Computed values

Q: What does r2SCAN+D3(BJ) give for alpha-CF4 (under 1 GPa pressure)?
A: The computed electronic band gap is 10.65 eV.

Task: estimate the HSE06 result for Na2AgTl3S6 (C2/m) (+1.5% (001) biaxial strain).
Answer: mean atomic volume 22.1 Å^3/atom

Q: What does HSE06+D3 give for C5H8S3 (C2/c)?
A: The mean atomic volume is 12.1 Å^3/atom.

Q: What does HLE17 give for Cs2NaCoC6N6 (Fm-3m) (+1.2% (001) biaxial strain)?
A: The computed lowest direct band-gap energy E_dir is 4.457 eV.

Task: estimate the r²SCAN result for Y2SeO6 (I-42m) (-3% (110) biaxial strain) (remark: doubtful).
Answer: reciprocal of the direction-averaged inverse hole effective mass 1.735 mₑ

Task: estimate the r²SCAN result for Au2HgGeS4 (Pmn21).
Answer: mean atomic volume 23.6 Å^3/atom

Task: estimate the HSE06 result for CaCu2Ga (R-3m).
Answer: Debye temperature from elastic constants 307.0 K

Q: What does PET-OMat-S (machine-learned potential) give for In2Al5As4Bi3 (R3m)?
A: The E_f is -0.14 eV per atom.

Task: estimate the PBE0 result for Ge2Bi2Te5 (P1) (ordered, space group P1, 44% unlike pairs) (remark: doubtful: it includes the strain energy of another functional's geometry).
Answer: ΔE relative to the Cm configuration -7.811 meV per atom

Task: estimate the GAM result for Ru4Pd5 (I4/mmm).
Answer: E_f 0.19 eV per atom

Task: estimate the r²SCAN result for AgAu2Sn4 (R-3m).
Answer: theoretical density 9.648 g cm⁻³, average nearest-neighbour interatomic distance 2.827 Å, a 4.545 Å, cell length c 28.18 Å and average distance from the Ag site to its 8 nearest neighbors 2.913 Å

Q: What does LDA give for Zr2Pt3 (I4/mmm)?
A: The density of states N(E) averaged over approximately EF ± 0.2 eV is 0.525 states/eV per atom.

Q: What does r2SCAN+D3(BJ) give for NbW3S3Se5 (P3m1)?
A: The E_f is -0.82 eV per atom.

Task: estimate the HSE06 result for Ca3Sn2GeF18 (R32) (keeping the Sr3Sn2GeF18 lattice).
Answer: computed lowest direct band-gap energy E_dir 7.511 eV and median optical transition energy 15.75 eV

Task: estimate the PET-OMat-S (machine-learned potential) result for Y2WCo2 (Immm).
Answer: lowest ω_opt(Γ) (< 0 if imaginary) 111.0 cm-1

Task: estimate the r²SCAN result for Ti4FeRh (P4/mmm).
Answer: mean atomic volume 14.7 Å^3/atom